At the r2SCAN meta-GGA level, substitutional Ge on the Si site at the 90° Shockley partial dislocation in Si (Fd-3m, #227) (Burgers vector 1/6⟨112⟩, line along ⟨110⟩, glide plane (111), core structure: glide set, with the double-period reconstruction, one defect per 15.4 Å of line) shows a Ge nearest-neighbour distance at the dislocation core (q = 0) of 2.41 angstrom, a Loewdin partial charge of the germanium atom at the dislocation core, for overall defect charge 0 of -0.07 e, a lowest-energy site to core center distance (q = 0) of 4.2 angstrom and a Voronoi excess volume, before segregation, of its most favourable core site at charge 0 of 6.6 %.
At the rev-vdW-DF2 level, inward hopping of C at the Ru (0001) facet (1.7 C atoms/nm², from its most stable site on the surface to that up to 2.15 Å deep) shows an energy barrier for the entire pathway, neglecting zero-point vibrational energy of 1.62 eV, a zero-point energy (ZPE) contribution to the activation barrier of 0 eV and a frequency prefactor evaluated at 300 °C of 6.5e+12 s⁻¹.
According to DD-r2SCAN, C replacing O in monoclinic HfO₂ (P2₁/c, #14) (on the O site with 3 Hf neighbours at a mean 2.08 Å, net spin 0 μB at charge +4 and 1 μB at charge +3, in a metastable form at charge +4) (remark: it has rearranged away from the named sites) has a charge-state transition level (+4/+3) referenced to the VBM of 2.76 eV and a charge-state transition level (+4/+3) under the CBM of 3.82 eV.
According to r2SCAN+rVV10, ZrO₂ (Pca2₁) doped with Ti at 6.25% of the cation sublattice ((001) film at +3% biaxial strain, one quasi-random Zr30Ti2O64 cell, lowest unconstrained path found for polarization reversal in 32 formula units) has a volume per cation site at the transition state of 35.20 Å³ and a calculated band gap (at the transition state) of 3.52 eV.
According to HSE06 hybrid DFT, magnesium-doped wurtzite ZnO (4.17% of cation sites) (stress-free, one quasi-random Zn46Mg2O48 cell) (remark: not checked against measurements) has a unit-cell dimension a of 3.250 angstrom and a lattice parameter c of 5.217 angstrom.
According to HSE06 hybrid DFT, an O vacancy with added H near the interface of SiO2 on Si(001) (model 2) (0.8 Å into the Si from interface 1) (remark: one site in one model; the passivant doesn't stay bonded at the defect; includes a wider rearrangement of the stack; this method missed its lab check) has an ε(+1/0) − E_VBM, Si of 0.41 eV and an ε(0/-1) − E_VBM, Si of 0.88 eV.
At the r2SCAN on r2SCAN+rVV10 geometries level, the adsorbed product of the step O-H* + AlEt3 → O-AlEt2* + C2H6 on hydroxyl-terminated α-Al₂O₃(0001) at a bridging OH coverage of 15.3 nm⁻² (coverage 0.73 per nm²) (remark: the product may have lower forms) shows an adsorbate-induced VL shift vs. the surface before adsorption of 0.61 eV.
According to ωB97M-V//PBE0-D3(BJ), the gas-phase reaction SbH2(NEtMe) → SbH + HNEtMe (remark: not checked against measurements) has a reaction enthalpy at 298 K of 69.2 kJ/mol, a reaction free energy at 298 K and 1 bar of 25 kJ/mol, a reaction free energy at 500 K and 1 bar of -5 kJ/mol and a reaction free energy at 700 K and 1 bar of -34 kJ/mol.